Simulation summary

We ran HSEsol on benitoite (BaTiSi₃O₉) and found that its computed lowest direct bandgap is 4.789 eV. When an isolated sheet of MoS₂ (moly disulfide) is calculated with PBE, the average nearest-neighbor distance ⟨dNN⟩ is 2.418 angstrom, the thickness between the outermost atoms is 3.466 angstrom, the cell length a is 3.178 angstrom, the lattice parameter b is 5.722 angstrom and the mean bond length between the S site and its 3 nearest neighbours is 2.444 angstrom. We ran SevenNet-l3i5 (machine-learned potential) on LaB₁₂Si (space group P4/mmm, no. 123) (remark: without LO-TO splitting) and found that its top zone-centre optical mode is 1236 1/cm. We ran PBEsol on an isolated sheet of WTe₂ (tungsten(IV) telluride) (-0.8% uniaxial strain in its plane, at right angles to a shortest lattice vector) and found that its computed lowest direct bandgap is 1.267 eV. When Mn6Pt5Cu (space group Pmmm) (-1.6% biaxial strain in the (010) plane) is calculated with PBE, the density of states within about 0.4 eV of the Fermi energy is 0.613 states/eV per atom, the spin polarization around the Fermi energy is -18.96 %, the maximum spin magnetic moment on a single atom is 3.790 μB and the strain-induced change in total energy is 2.792 meV per atom. When VSnPtSe₆ (space group P3m1, no. 156) (+0.5% uniaxial strain along [11-20]) is calculated with rev-vdW-DF2, the mean transverse strain ε_trans is -0.192 %. When TaNbCo6 (space group P4/mmm) is calculated with PBE (remark: doubtful: it includes the strain energy of another functional's geometry), the ΔEf is -0.19 eV/atom. We ran LDA on TiVO₄ (space group Cmmm, no. 65) (+1.2% biaxial strain in the (100) plane) and found that its density of states within about 0.2 eV of the Fermi energy is 0.496 states/eV per atom, its spin polarization around the Fermi energy is 97.23 % and its maximum spin magnetic moment on a single atom is 1.010 μB.